Calculated properties

| crystal | case | theory | remark | result |
|---|---|---|---|---|
| hexagonal boron nitride | C_N-Si_B pair, at the measured lattice, charge 0, atom: B with 2 N at 1.44 to 1.47 Å and 1 C at 1.47 Å, 1.5 Å from the defect | HSE06 ΔSCF on r²SCAN geometries | such values missed their lab check, which had only other elements | core-level B 1s binding-energy shift (relative to the perfect crystal) -1.22 eV |
| 4H-carborundum | Ga_Si-F_i pair, lowest-energy structure taken separately for each charge | r2SCAN | not checked against measurements | lowest principal value of the elastic dipole (positive if it expands the crystal) (charge 0) 11.4 eV; middle principal value of the elastic dipole (positive if it expands the crystal) (charge 0) 14.1 eV; highest principal value of the elastic dipole (positive if it expands the crystal) (charge 0) 35.1 eV |
| elementary step CH3CH(CH3)OH* → CH3C(CH3)OH* + H* on F-covered Rh(111) with 9.9 preadsorbed F atoms per nm² | lateral cell area: 1.01 nm² | r²SCAN+rVV10//rev-vdW-DF2 | the same calculation in rev-vdW-DF2 missed its lab check on clean surfaces' barriers; the barrier may be too high, as the path starts above the reactants' lowest state; any barrier to entering the layer is left out; only an estimate, as no saddle converged; the slab's lower magnetic state isn't used | energy of the transition state relative to the gas-phase reactant -0.74 eV |
| surface step SiH4* → SiH3* + H* on the Ni termination of δ-Ni2Si(100) (cell axes b < a < c) covered beforehand with 5.7 CO per nm² | lateral cell area: 1.05 nm² | rev-vdW-DF2 | this method missed its lab check on clean surfaces' barriers; the layer rearranges into a higher form than its reference, and a lower one may exist; it may split as it lands; no saddle was found on the path | energy of the proposed path's top above the adsorbed reactant 0.06 eV |